HISS run on BN [F-43m], C on N's site, net spin 0 μB at charge +1 and 1 μB at charge 0 finished: configuration-coordinate difference ΔQ between the q = +1 and q = 0 equilibrium geometries = 1.05 amu^½ Å, maximum atomic displacement between charge states +1 and 0 = 0.22 Å
HSE06 run on InGaZnO4 [P2/m], N on O's site next to Zn on Ga's site, with its cations ordered, on the O site with 2 Ga + 2 Zn neighbours at a mean 1.99 Å, net spin 2 μB at charge +2 and 1 μB at charge +1, in a metastable form at charge +1 (remark: one charge is never the lowest (negative U)) finished: configuration-coordinate difference ΔQ between the q = +2 and q = +1 equilibrium geometries = 3.33 amu^½ Å, maximum atomic displacement between charge states +2 and +1 = 0.21 Å
HISS run on monoclinic ZrO2 [P21/c], Se on O's site, on the O site with 4 Zr neighbours at a mean 2.21 Å, net spin 0 μB at charge +6 and 1 μB at charge +5, in a metastable form at charge +6 (remark: it has rearranged away from the named sites; one charge is never the lowest (negative U); an unsure charge correction) finished: configuration-coordinate difference ΔQ between the q = +6 and q = +5 equilibrium geometries = 9.10 amu^½ Å, maximum atomic displacement between charge states +6 and +5 = 0.74 Å
r2SCAN run on 4H-silicon carbide [#186], vanadium on the silicon site neighboring a vacancy on the silicon sublattice, Si(h) and Si(k) sites, total magnetization 1 μ_B (q = 0) and 2 μ_B (q = -1) (remark: the same atoms are lower as another defect; the spin is unsure; may be a broken-symmetry spin state) finished: configuration-coordinate difference ΔQ between the q = 0 and q = -1 equilibrium geometries = 0.65 amu^½ Å, maximum atomic displacement between charge states 0 and -1 = 0.06 Å
HISS run on monoclinic hafnia, nitrogen–tantalum complex (N_O–Ta_Hf), O site, CN = 4 (Hf), d_avg = 2.20 Å, M = 1 μB (q = -1), 2 μB (q = -2) (remark: the pair isn't bound at some charges) finished: configuration-coordinate difference ΔQ between the q = -1 and q = -2 equilibrium geometries = 1.28 amu^½ Å, maximum atomic displacement between charge states -1 and -2 = 0.09 Å
r2SCAN run on diamond (carbon), substitutional chlorine atom (Cl_C), N↑ − N↓ equivalent to 2 μB at q = -1 and 1 μB at q = -2 (remark: one charge would lose its carrier to a band) finished: configuration-coordinate difference ΔQ between the q = -1 and q = -2 equilibrium geometries = 0.48 amu^½ Å, maximum atomic displacement between charge states -1 and -2 = 0.06 Å
r2SCAN run on wurtzite gallium(III) nitride, boron–iron complex (B_Ga–Fe_Ga), N↑ − N↓ equivalent to 4 μB at q = +1 and 5 μB at q = 0 (remark: may be a broken-symmetry spin state) finished: configuration-coordinate difference ΔQ between the q = +1 and q = 0 equilibrium geometries = 3.73 amu^½ Å, maximum atomic displacement between charge states +1 and 0 = 0.54 Å
HISS run on corundum (aluminum oxide), fluorine–vacancy complex (F_O–V_O), μ_tot(q = +3) = 0 μB, μ_tot(q = +2) = 1 μB, q = +3 in a metastable atomic configuration (remark: the pair isn't bound at some charges) finished: configuration-coordinate difference ΔQ between the q = +3 and q = +2 equilibrium geometries = 1.90 amu^½ Å, maximum atomic displacement between charge states +3 and +2 = 0.20 Å